Task: estimate the LDA+SOC result for Fr₂NaTlF₆ in #225.
Answer: lowest zone-center optical phonon frequency (negative if imaginary) 58.87 cm-1

Task: estimate the r2SCAN meta-GGA result for CrCdInF₆ in #149.
Answer: lowest zone-center optical phonon frequency (negative if imaginary) 50.22 cm-1

Task: estimate the HSE06 hybrid DFT result for BeCd₂O₃ in #44 ((001) plane strained biaxially by -0.8%).
Answer: lowest zone-center optical phonon frequency (negative if imaginary) 69.87 cm-1

Q: What does r2SCAN meta-GGA give for KInSTe in #9?
A: The lowest zone-center optical phonon frequency (negative if imaginary) is 39.86 cm-1.

Task: estimate the r2SCAN meta-GGA result for paraelectric barium monoaluminate (uniaxially strained by +1.5% along [11̄00], zero transverse strain).
Answer: lowest zone-center optical phonon frequency (negative if imaginary) 49.35 cm-1

Task: estimate the DFT (PBEsol) result for A15 V₃Pt (uniaxially strained by +1.5% along [110], zero transverse strain).
Answer: lowest zone-center optical phonon frequency (negative if imaginary) 87.23 cm-1

Q: What does DFT (PBEsol) give for CsScCdF₆ in #149?
A: The lowest zone-center optical phonon frequency (negative if imaginary) is 56.40 cm-1.

Q: What does MACE-MPA-0 (machine-learned potential) give for SrRhGa in #129 ((001) plane strained biaxially by -1.5%)?
A: The lowest zone-center optical phonon frequency (negative if imaginary) is 84.05 cm-1.

Task: estimate the HSE06 hybrid DFT result for Fr₂Ga₂As₂O in #12.
Answer: lowest zone-center optical phonon frequency (negative if imaginary) 35.41 cm-1

Task: estimate the r2SCAN meta-GGA result for ZrNb₂W₃ in #123.
Answer: lowest zone-center optical phonon frequency (negative if imaginary) 59.80 cm-1

Q: What does r2SCAN meta-GGA give for RbK₂P in #225?
A: The lowest zone-center optical phonon frequency (negative if imaginary) is 74.00 cm-1, the average electronic part of the relative permittivity is 5.388, the directionally averaged long-wavelength refractive index is 2.321 and the Δn (n_e − n_o) is 0.000.

Q: What does DFT (PBEsol) give for TaRh in #123?
A: The lowest zone-center optical phonon frequency (negative if imaginary) is 140.3 cm-1.

Task: estimate the r2SCAN meta-GGA result for Na₃LiSr₂O₄ in #8.
Answer: lowest zone-center optical phonon frequency (negative if imaginary) 98.65 cm-1, average electronic part of the relative permittivity 3.111 and directionally averaged long-wavelength refractive index 1.764

Task: estimate the DFT (PBEsol) result for KAlSbH in #160.
Answer: lowest zone-center optical phonon frequency (negative if imaginary) 85.09 cm-1, average electronic part of the relative permittivity 7.051 and directionally averaged long-wavelength refractive index 2.655

Task: estimate the r2SCAN+D3(BJ) result for Ba2GeO4 in I4/mmm (on the lattice of Ba2SnO4).
Answer: lowest zone-center optical phonon frequency (negative if imaginary) -203.3 cm-1, average electronic part of the relative permittivity 4.103, directionally averaged long-wavelength refractive index 2.026 and Δn (n_e − n_o) -0.076
As measured, unstrained Ba2GeO4 (orthorhombic, Pnma) has a refractive index of 1.83 (at 589 nm, least principal value).

Task: estimate the r2SCAN meta-GGA result for trigonal barium disilicide (+2.4% axial strain in the [0001] direction).
Answer: lowest zone-center optical phonon frequency (negative if imaginary) 131.9 cm-1